Simulation summary

formula & symmetry & theory & band gap by PBE0 [eV] \\
\hline
Ba2Ca3Si2N6 & C2/c, monoclinic & PBE0 & 3.50 \\
cubic RbCdF3 & Pm-3m & PBE0 & 5.99 \\
Zn5O4S & I-4 & PBE0 & 3.17 \\
Sc2Mo3O12 & R-3c, rhombohedral & PBE0 & 5.88 \\